{"compound": "CuIBr5", "space_group": "P-1, #2", "method": "r2SCAN+rVV10", "Cu 3d orbital occupancy per atom": 9.5, "occupied Cu 3d band center relative to the valence band maximum [eV]": -2.42, "I 5p orbital occupancy per atom": 4.2, "occupied I 5p band center relative to the valence band maximum [eV]": -4.10, "Br 4p orbital occupancy per atom": 5.3, "occupied Br 4p band center relative to the valence band maximum [eV]": -2.18}
{"compound": "Tl2ScInF6", "space_group": "R-3", "method": "r2SCAN", "In 5s orbital occupancy per atom": 1.7, "occupied In 5s band center relative to the valence band maximum [eV]": -1.50, "In 5p orbital occupancy per atom": 0.5, "occupied In 5p band center relative to the valence band maximum [eV]": -4.66, "F 2p orbital occupancy per atom": 5.6, "occupied F 2p band center relative to the valence band maximum [eV]": -4.13}
{"compound": "Ba2GdAlSe5", "space_group": "P-1", "method": "r2SCAN+rVV10", "Se 4p orbital occupancy per atom": 5.0, "occupied Se 4p band center relative to the valence band maximum [eV]": -1.60}
{"compound": "K2Cd2TeO6", "space_group": "C2/m", "method": "r2SCAN", "K 3p orbital occupancy per atom": 6.0, "occupied K 3p band center relative to the valence band maximum [eV]": -12.30, "Cd 4d orbital occupancy per atom": 9.9, "occupied Cd 4d band center relative to the valence band maximum [eV]": -6.50, "Te 5s orbital occupancy per atom": 0.7, "occupied Te 5s band center relative to the valence band maximum [eV]": -9.09}
{"compound": "Ba2Pt3AgGa4", "space_group": "P-4m2, #115", "method": "r2SCAN", "Ba 5p orbital occupancy per atom": 5.9, "barium 5p band centre (filled states only, Fermi level at zero) [eV]": -13.35, "Pt 5d orbital occupancy per atom": 9.1, "platinum 5d band centre (filled states only, Fermi level at zero) [eV]": -3.24, "Ag 4d orbital occupancy per atom": 9.7, "silver 4d band centre (filled states only, Fermi level at zero) [eV]": -5.41}
{"compound": "Pt6InBi", "space_group": "P4/mmm, #123", "method": "r2SCAN", "Pt 5d orbital occupancy per atom": 9.0, "platinum 5d band centre (filled states only, Fermi level at zero) [eV]": -3.30, "In 5s orbital occupancy per atom": 1.2, "indium 5s band centre (filled states only, Fermi level at zero) [eV]": -6.75, "In 5p orbital occupancy per atom": 2.0, "indium 5p band centre (filled states only, Fermi level at zero) [eV]": -5.09}
{"compound": "C22H32NiO4P2S4", "space_group": "P-1", "method": "r2SCAN+rVV10", "Ni 3d orbital occupancy per atom": 8.8, "occupied Ni 3d band center relative to the valence band maximum [eV]": -0.91, "H 1s orbital occupancy per atom": 0.7, "occupied H 1s band center relative to the valence band maximum [eV]": -5.80, "C 2p orbital occupancy per atom": 2.9, "occupied C 2p band center relative to the valence band maximum [eV]": -5.60}
{"compound": "Fe13Si3", "space_group": "Pm-3m", "method": "r2SCAN", "Fe 3d orbital occupancy per atom": 6.8, "iron 3d band centre (filled states only, Fermi level at zero) [eV]": -2.59, "Si 3p orbital occupancy per atom": 3.3, "silicon 3p band centre (filled states only, Fermi level at zero) [eV]": -4.70}